FeTiSi in Pnma, No. 62 / DFT (r2SCAN) / shear modulus: 98 GPa / Young's modulus: 245 GPa
gadolinium cuprate in I4/mmm, No. 139 / r2SCAN+U / shear modulus: 70 GPa / Young's modulus: 182 GPa
Pt6PdFe in Fm-3m, No. 225 / DFT (r2SCAN) / shear modulus: 75 GPa / Young's modulus: 204 GPa
FeCoTe2 in Pc, No. 7 / DFT (r2SCAN) / shear modulus: 9 GPa / Young's modulus: 23 GPa